r²SCAN+DMFT at 600 K with a fixed double counting predicts that IrFe<sub>8</sub> (I4/mmm, No. 139) has a sensitivity of the electrical resistivity to a factor-of-ten decrease in the assumed scattering rate of 11 %, a DMFT-calculated S²/ρ in the PM phase at 600 K of 0.0 μW/(cm K²) and an electronic thermal conductivity κ<sub>e</sub> in the paramagnetic state at 600 K from DMFT of 20.3 W m-1 K-1.

r²SCAN+DMFT at 600 K with a fixed double counting predicts that Co<sub>4</sub>Fe<sub>3</sub>Ge<sub>2</sub> (P-3m1, No. 164) has a sensitivity of the electrical resistivity to a factor-of-ten decrease in the assumed scattering rate of 6 %, a DMFT-calculated S²/ρ in the PM phase at 600 K of 0.9 μW/(cm K²) and an electronic thermal conductivity κ<sub>e</sub> in the paramagnetic state at 600 K from DMFT of 10.2 W m-1 K-1.

r²SCAN+DMFT at 600 K with a fixed double counting predicts that CoMn<sub>3</sub>Si (P2<sub>1</sub>3, No. 198) has a sensitivity of the electrical resistivity to a factor-of-ten decrease in the assumed scattering rate of 1 %, a DMFT-calculated S²/ρ in the PM phase at 600 K of 0.0 μW/(cm K²) and an electronic thermal conductivity κ<sub>e</sub> in the paramagnetic state at 600 K from DMFT of 9.4 W m-1 K-1.

r²SCAN+DMFT at 600 K with J = 1.05 eV and a fixed double counting gives CoFe<sub>2</sub>B<sub>2</sub> (P4/mbm, No. 127) (j: 1.05, double counting: fixed, bands: r2scan, kelvin: 600) a sensitivity of the electrical resistivity to a factor-of-ten decrease in the assumed scattering rate of 10 % and an electronic thermal conductivity κ<sub>e</sub> in the paramagnetic state at 600 K from DMFT of 12.9 W m-1 K-1.

r²SCAN+DMFT at 600 K predicts that Ti<sub>2</sub>Sc<sub>2</sub>N<sub>3</sub> (C2/m, No. 12) has a sensitivity of the electrical resistivity to a factor-of-ten decrease in the assumed scattering rate of 87 %.

r²SCAN+DMFT at 600 K with J = 0.2 eV and a fixed double counting gives AlCo<sub>4</sub>Mn<sub>3</sub> (I4/mmm, No. 139) (j: 0.2, double counting: fixed, bands: r2scan, kelvin: 600) a sensitivity of the electrical resistivity to a factor-of-ten decrease in the assumed scattering rate of 50 %.

r²SCAN+DMFT at 600 K with a fixed double counting predicts that Mn3Sn2 (Pnma) has a sensitivity of the electrical resistivity to a factor-of-ten decrease in the assumed scattering rate of 1 %, a DMFT-calculated S²/ρ in the PM phase at 600 K of 0.1 μW/(cm K²) and a DMFT electronic thermal conductivity κ<sub>e</sub> at 600 K of 6.48 W m-1 K-1.

r²SCAN+DMFT at 600 K with a fixed double counting gives Fe3Al2Ge (P-3m1) (double counting: fixed, bands: r2scan, kelvin: 600) a sensitivity of the electrical resistivity to a factor-of-ten decrease in the assumed scattering rate of 71 %.

r²SCAN+DMFT at 600 K with a fixed double counting predicts that Mn<sub>2</sub>PrSi<sub>2</sub> (I4/mmm, No. 139) has a sensitivity of the electrical resistivity to a factor-of-ten decrease in the assumed scattering rate of 0.00 %, a DMFT-calculated S²/ρ in the PM phase at 600 K of 0.0 μW/(cm K²) and a DMFT electronic thermal conductivity κ<sub>e</sub> at 600 K of 5.72 W m-1 K-1.

r²SCAN+DMFT at 600 K with a fixed double counting gives FeMnSi (P-3m1, No. 164) a sensitivity of the electrical resistivity to a factor-of-ten decrease in the assumed scattering rate of 7 %, a DMFT-calculated S²/ρ in the PM phase at 600 K of 0.2 μW/(cm K²) and a DMFT electronic thermal conductivity κ<sub>e</sub> at 600 K of 8.79 W m-1 K-1.

r²SCAN+DMFT at 600 K with a fixed double counting predicts that FeCo4Ni8 (C2/m) has a sensitivity of the electrical resistivity to a factor-of-ten decrease in the assumed scattering rate of 17 %, a DMFT-calculated S²/ρ in the PM phase at 600 K of 2.6 μW/(cm K²) and an electronic thermal conductivity κ<sub>e</sub> in the paramagnetic state at 600 K from DMFT of 28.9 W m-1 K-1.

r²SCAN+DMFT at 600 K with a fixed double counting predicts that Co<sub>4</sub>ZrSc<sub>5</sub> (P4/mmm, No. 123) has a sensitivity of the electrical resistivity to a factor-of-ten decrease in the assumed scattering rate of 82 %.

r²SCAN+DMFT at 600 K with a fixed double counting predicts that MnPtZn2 (Pmmn) has a sensitivity of the electrical resistivity to a factor-of-ten decrease in the assumed scattering rate of 3 %, a DMFT-calculated S²/ρ in the PM phase at 600 K of 1.1 μW/(cm K²) and a DMFT electronic thermal conductivity κ<sub>e</sub> at 600 K of 9.8 W m-1 K-1.

r²SCAN+DMFT at 600 K with a fixed double counting gives Co<sub>2</sub>MnLu<sub>2</sub> (Immm, No. 71) a sensitivity of the electrical resistivity to a factor-of-ten decrease in the assumed scattering rate of 13 %, a DMFT-calculated S²/ρ in the PM phase at 600 K of 0.0 μW/(cm K²) and an electronic thermal conductivity κ<sub>e</sub> in the paramagnetic state at 600 K from DMFT of 10.7 W m-1 K-1.

r²SCAN+DMFT at 600 K with a fixed double counting gives Sn<sub>4</sub>Ga<sub>2</sub>Mn<sub>6</sub>Zr (P6/mmm, No. 191) a sensitivity of the electrical resistivity to a factor-of-ten decrease in the assumed scattering rate of 0.00 %, a DMFT-calculated S²/ρ in the PM phase at 600 K of 0.0 μW/(cm K²) and an electronic thermal conductivity κ<sub>e</sub> in the paramagnetic state at 600 K from DMFT of 7.0 W m-1 K-1.

r²SCAN+DMFT at 600 K with J = 1.1 eV and a fixed double counting predicts that OsMn (Pmma, No. 51) (j: 1.1, double counting: fixed, bands: r2scan, kelvin: 600) has a sensitivity of the electrical resistivity to a factor-of-ten decrease in the assumed scattering rate of 6 %, a DMFT-calculated S²/ρ in the PM phase at 600 K of 0.0 μW/(cm K²) and an electronic thermal conductivity κ<sub>e</sub> in the paramagnetic state at 600 K from DMFT of 16.8 W m-1 K-1.

r²SCAN+DMFT at 600 K with a fixed double counting gives Co<sub>3</sub>MnGe<sub>2</sub> (P-3m1, No. 164) a sensitivity of the electrical resistivity to a factor-of-ten decrease in the assumed scattering rate of 23 %, a DMFT-calculated S²/ρ in the PM phase at 600 K of 10.6 μW/(cm K²) and an electronic thermal conductivity κ<sub>e</sub> in the paramagnetic state at 600 K from DMFT of 11.1 W m-1 K-1.

r²SCAN+DMFT at 600 K with a fixed double counting predicts that Co<sub>3</sub>MoTi<sub>4</sub> (P4/mmm, No. 123) (double counting: fixed, bands: r2scan, kelvin: 600) has a sensitivity of the electrical resistivity to a factor-of-ten decrease in the assumed scattering rate of 75 %.

r²SCAN+DMFT at 600 K with a fixed double counting gives Al<sub>8</sub>Fe<sub>4</sub>Er (I4/mmm, No. 139) a sensitivity of the electrical resistivity to a factor-of-ten decrease in the assumed scattering rate of 26 %, a DMFT-calculated S²/ρ in the PM phase at 600 K of 0.1 μW/(cm K²) and an electronic thermal conductivity κ<sub>e</sub> in the paramagnetic state at 600 K from DMFT of 14.2 W m-1 K-1.

r²SCAN+DMFT at 600 K with a fixed double counting predicts that GaFeMn<sub>14</sub> (Cmmm, No. 65) has a sensitivity of the electrical resistivity to a factor-of-ten decrease in the assumed scattering rate of 3 %, a DMFT-calculated S²/ρ in the PM phase at 600 K of 0.1 μW/(cm K²) and an electronic thermal conductivity κ<sub>e</sub> in the paramagnetic state at 600 K from DMFT of 10.7 W m-1 K-1.

r²SCAN+DMFT at 600 K with a fixed double counting predicts that AlFeMn (P6<sub>3</sub>/mmc, No. 194) (double counting: fixed, bands: r2scan, kelvin: 600) has a sensitivity of the electrical resistivity to a factor-of-ten decrease in the assumed scattering rate of 7 %, a DMFT-calculated S²/ρ in the PM phase at 600 K of 0.7 μW/(cm K²) and a DMFT electronic thermal conductivity κ<sub>e</sub> at 600 K of 9.4 W m-1 K-1.

r²SCAN+DMFT at 600 K with a fixed double counting predicts that Os (Fm-3m, No. 225) has a sensitivity of the electrical resistivity to a factor-of-ten decrease in the assumed scattering rate of 88 %.

r²SCAN+DMFT at 600 K with J = 1.1 eV and a fixed double counting predicts that Co<sub>2</sub>Fe<sub>15</sub>Nd<sub>2</sub> (R-3m, No. 166) (j: 1.1, double counting: fixed, bands: r2scan, kelvin: 600) has a sensitivity of the electrical resistivity to a factor-of-ten decrease in the assumed scattering rate of 2 %, a DMFT-calculated S²/ρ in the PM phase at 600 K of 0.2 μW/(cm K²) and an electronic thermal conductivity κ<sub>e</sub> in the paramagnetic state at 600 K from DMFT of 11.6 W m-1 K-1.

r²SCAN+DMFT at 600 K with a fixed double counting gives Al<sub>8</sub>Mn<sub>4</sub>Sm (I4/mmm, No. 139) a sensitivity of the electrical resistivity to a factor-of-ten decrease in the assumed scattering rate of 23 %, a DMFT-calculated S²/ρ in the PM phase at 600 K of 0.1 μW/(cm K²) and an electronic thermal conductivity κ<sub>e</sub> in the paramagnetic state at 600 K from DMFT of 12.0 W m-1 K-1.